DFT results

Hf-Ni-Ga-Bi compound Hf2Ni2GaBi [I-42d, #122]
functional: DFT-HSE06
mean atomic volume: 18.1 Å^3/atom